Computed values

compound; symmetry; method; result
RhPtNiGa; F-43m; DFT-LDA; "average DOS within approximately ±0.2 eV of the Fermi level 1.260 states/eV per atom; mean carrier speed at the Fermi energy 1.820 10⁵ m/s; degree of spin polarisation around EF -44.83 %; maximum site-projected spin moment 0.447 μB"
Nb2Ti3C5; C2/m; HISS; average DOS within approximately ±0.2 eV of the Fermi level 0.204 states/eV per atom